First-principles data

Calculations on the reaction O-H* + Ir(MeCp)(chd) → O-Ir(chd)* + MeCpH (Ir(MeCp)(chd) = (1,3-cyclohexadiene)(methylcyclopentadienyl)iridium) on amorphous SiO2 with 4.1 OH per nm² (1.45 nm² cell, gas at 10 Pa) with transition-state theory on HSE06-D3(BJ)//r²SCAN+rVV10 (remark: r2SCAN+rVV10 missed its lab check on sticking probabilities; a lower path may exist; one patch of a glass that a learned potential made; the slab has a lower form) yield an Arrhenius activation energy referenced to the adsorbed state at 250 °C of 1.85 eV, a log k (base 10, k in s⁻¹) for the surface reaction from the adsorbed state at 250 °C of -4.7, a log10 of the reverse rate constant in s⁻¹ at 250 °C of 3.8 and a base-10 logarithm of the reactive sticking coefficient, 250 °C of -12.4.